Simulation summary

Compound & Symmetry & System & Method & Remark & Density of states within about 0.4 eV of the Fermi energy [states/eV per atom] \\
\hline
cubic Ag & Fm-3m & neutral hydrogen interstitial (Hᵢ), 27-atom cell & LDA & doubtful: the k-mesh, or the interpolation on it, may be too coarse & 0.256 \\
Si6C5Sn & Pmm2 & - & PBEsol & - & 0.108 \\
trigonal TaSi₂C₃ & P3m1 & aluminum-on-tantalum substitution (Al_Ta), 1 in 4 & PBE & doubtful: the average over energy may be far from the value at the Fermi level itself, and can even change the other way & 0.180 \\
tetragonal Si₂CGe & P-4m2 & boron-on-carbon substitution (B_C), 1 in 8 & LDA & - & 0.209 \\
BaSrNb2O6 & P4/mmm & - & revPBE & doubtful & 0.248 \\
TiNb3Li4 & R-3m & Cu substituting for Li (site 1 of 2), under -1% of biaxial strain in the (111) plane, 1 in 16 & r2SCAN & - & 0.605 \\
tetragonal NbGeSb & P4/nmm & - & PBEsol & - & 0.264 \\
rhombohedral RuPdSi₄ & R-3m & germanium-on-silicon substitution (Ge_Si) (10-fold site), 1 in 16 & LDA & - & 0.368 \\
trigonal Sn₂CGe & P3m1 & bismuth-on-germanium substitution (Bi_Ge), 1 in 9 & PBE & - & 0.274 \\
trigonal YSc₅N₆ & P-3m1 & oxygen-on-nitrogen substitution (O_N) (site 3 of 3), 16.7% O & revTPSS & - & 0.143 \\
tetragonal Hf₃Ge₂ & P4/mbm & - & PBE & - & 0.627 \\
hexagonal TaMoC₂ & P-6m2 & manganese-on-tantalum substitution (Mn_Ta), 1 in 9 & LDA & - & 0.422 \\
Zr5Al2C3 & R-3m & neutral Al vacancy, 30-atom cell & PBEsol & - & 0.427 \\
monoclinic ordered MoSe₀.₇₅Te₁.₂₅ & Pm & - & rev-vdW-DF2 & - & 0.345 \\
trigonal WMo₂ & P-3m1 & niobium-on-tungsten substitution (Nb_W), under +1.2% of biaxial strain in the (0001) plane ({111} on the underlying cubic axes), 11.1% Nb & rSCAN & - & 0.554 \\
B2 ZrRu & Pm-3m & neutral zirconium on the ruthenium site (Zr_Ru), 32-atom cell & r2SCAN+D3(BJ)-ATM & - & 0.448 \\